Simulation summary

| Formula | Method | Remark | Result |
|---|---|---|---|
| interface of PbSn₀.₅Ti₀.₅O₃ with KTaO₃ on a (001) SrSnO₃ substrate | a dielectric-dependent hybrid+SOC | - | hole barrier from PbSn₀.₅Ti₀.₅O₃ into KTaO₃ 0.733 eV; theoretical band gap E_g of PbSn₀.₅Ti₀.₅O₃ 3.15 eV; theoretical band gap E_g of KTaO₃ 3.66 eV |
| P4₂/mnm MoO₂(100) on R3̄m RbNdSe₂(101̄4) | r2SCAN+rVV10 with HSE06 band edges | this method failed a lab check: a barrier's change between two metals on one substrate; 4f levels left out | electron barrier height 2.37 eV; hole barrier height 0.140 eV |